First-principles data

Formula & Theory & Remark & Enthalpy of bond dissociation at 298 K [kJ mol⁻¹] \\
\hline
gas-phase reaction Sc(OAc)3 → Sc(OAc)2 + OAc & CCSD(T)//PBE0-D3(BJ) & not checked against measurements; the program warned about an electronic state & 586.8 \\